First-principles data

An O atom (bonded to 1 In, 1 Ga and 1 Zn; 1.62 Å from the defect) at interstitial H (charge -1; as a hydroxyl; nearest metals Ga at 2.3 Å, Zn at 2.4 Å, Zn at 2.7 Å, Ga at 2.8 Å and In at 2.9 Å) in reduced-density amorphous InGaZnO₄ (ρ = 5.53 g cm⁻³) was studied in HSE06 on r2SCAN geometries (remark: such values missed their lab check; a learned potential made the glass; metals trap two of the electrons, and in HSE06 such forms are almost never as stable as charge +1), where its quadrupole coupling C_Q of ¹⁷O equals 4.06 MHz.